First-principles data

We ran r2SCAN on a neutral aluminum antisite on the selenium site in Al1 Cu1 Se2 (space group P42/m) (32-atom cell, from the pure elements) and found that its formation energy is 3.50 eV.
When a nickel-on-cobalt substitution in Co1 Pd3 Si4 (space group Pm) (1 in 4) is calculated with r2SCAN+rVV10, the density of states within about 0.4 eV of the Fermi level is 0.255 states/eV per atom.
When a neutral nitrogen monovacancy (site 3 of 3) in C2 N3 Nb4 V1 (space group P3m1) (40-atom cell, from the pure elements) is calculated with PET-OMAD-S (machine-learned potential), the formation energy is 3.55 eV.
When a (001) slab of Fe1 Rb1 S2 (space group C2/c) (7.2 Å film) is calculated with LDA (remark: doubtful: it includes the strain energy of another functional's geometry), the surface energy is 0.75 J/m².